{"compound": "hydroxylated wurtzite ZnO(0001), with 5.6 bridging OH per nm²", "system": "reaction O-InCl2* + H2O → O-InCl(OH)* + HCl (co-reactant's ligand exchange; following O-H* + InCl3 → O-InCl2* + HCl; the grafted In is bonded to one O and one OH of the surface), 1.08 nm² cell", "method": "ωB97M-V//r2SCAN+rVV10", "remark": "not checked against measurements; the polar slab has an unscreened field", "adsorption energy prior to reaction, negative for binding [eV]": -1.20, "energy change on going from the separated reactants to the separated products [eV]": 0.80, "ΔE_rxn from the separated reactants to the separated products, at the most favourable site found [eV]": 0.72}
{"compound": "Ge(110), with one H on each top Ge atom", "system": "etch step Br2(g) → Br (held as an anion, near the surface but with no covalent bond to it) + Br (on the site's own Ge and its neighbour Ge), with the surface's Ge-Ge (the named bond) parted (the first reaction of Br2 near the Ge-Ge chain bond of (*Ge)(*GeH)2GeBr), 1.36 nm² cell", "method": "r2SCAN+rVV10", "remark": "not checked against measurements", "pre-reaction adsorption energy, negative for a bound state [eV]": -0.39, "E(product) − E(separated reactants) [eV]": 0.17}
{"compound": "Si0.5Ge0.5(100) 2×1 with a single Cl bonded to each dimer atom", "system": "etch step (*Si)GeCl3 + Cl(g) → *Si• + GeCl4(g) (Cl• breaking the last Ge-Si back bond, from the Ge side; once the site has reacted with 2 Cl2), Ge site, starting bonds (Å): Cl 2.17, Cl 2.17, Cl 2.17, Si 2.52, cell 1.22 nm²", "method": "rev-vdW-DF2//r2SCAN+rVV10", "remark": "not checked against measurements; includes the strain of a crowded layer; one random arrangement of the alloy; without the halogen atom's spin-orbit coupling", "pre-reaction adsorption energy, negative for a bound state [eV]": -0.46, "energy change of reaction, separated reactants to products after desorption [eV]": -3.19}
{"compound": "hydroxylated hexagonal La2O3(0001), with 10.0 OH per nm²", "system": "etch step HF(g) → F (on 1 La) + H (on 1 OH), with the surface's La-O parted (HF splitting its H-F bond, starting over La and O), A_cell = 1.20 nm²", "method": "rev-vdW-DF2//r2SCAN+rVV10", "remark": "not checked against measurements; the surface has many forms, and lower ones may exist; the surface is metastable, as it has a lower form", "pre-reaction adsorption energy (negative = favorable) [eV]": -0.68, "E(product) − E(separated reactants) [eV]": -1.10}